According to DD-RSH-CAM, a sodium dopant on a carbon site (Na_C) in 4H-silicon carbide (at the 2b Wyckoff position with 4 Si nearest neighbours, average distance 1.88 Å) has a minimum Na–Si interatomic distance in charge state 0 of 2.35 angstrom, a sodium displacement from the lattice site in the 0 charge state of 0.94 angstrom, a minimum Na–C interatomic distance in charge state -1 of 2.35 angstrom and a sodium displacement from the lattice site in the -1 charge state of 0.92 angstrom.